Q: What does MS1 give for an As_Se center in stannite CdCu2GeSe4 (space group I-42m) (1 of 16 replaced) (remark: doubtful: it includes the strain energy of another functional's geometry)?
A: The substitution energy is 0.91 eV.

Task: estimate the HSE06 result for a Lu_Y center in InY2Zn2 (space group P4/mbm) (1 of 12 replaced).
Answer: substitution energy 0.15 eV

Q: What does PBEsol give for Ta substituting for Hf in HfNiCuIn (space group P-3m1) (1 in 8)?
A: The substitution energy is 1.09 eV.

Task: estimate the HSE06 result for a Br_Te center (site 4 of 6) in Cd6HgSeTe6 (space group R3m) (1 of 18 replaced) (remark: doubtful: it includes the strain energy of another functional's geometry).
Answer: substitution energy 0.33 eV

Task: estimate the r2SCAN result for a Pb_In center (site 2 of 2) in BGa4In2P7 (space group Cm) (1 of 4 replaced).
Answer: substitution energy 1.98 eV

Q: What does HSE06 give for an Y_La center (14-fold site) in Ir2La3 (space group R-3) (1 of 18 replaced) (remark: doubtful: it includes the strain energy of another functional's geometry)?
A: The substitution energy is -0.40 eV.

Task: estimate the r2SCAN result for a Zr_Ta center (site 1 of 4) in Mo3Ta5 (space group I4mm) (1 of 20 replaced).
Answer: substitution energy 0.68 eV

Task: estimate the PET-OMAD-S (machine-learned potential) result for a Ta_Sc center in CSc2 (space group P-3m1) (1 of 18 replaced).
Answer: substitution energy -0.19 eV

Task: estimate the HSE06 result for a Ga_Sn center in Ca2GeSnTe4 (space group P2/m) (1 of 4 replaced).
Answer: substitution energy 0.65 eV

Q: What does r2SCAN give for a Rh_Ir center in Ca2InIrN (space group P4/mmm) (1 of 6 replaced)?
A: The substitution energy is 0.11 eV.

Q: What does PBEsol give for a Cd_Ag center in Ag2CaSe2 (space group P-3m1) (1 of 12 replaced)?
A: The substitution energy is 0.55 eV.

Q: What does MACE-MPA-0 (machine-learned potential) give for vanadium on the W site in Al12W (space group Im-3) (1 of 4 replaced)?
A: The substitution energy is -0.25 eV.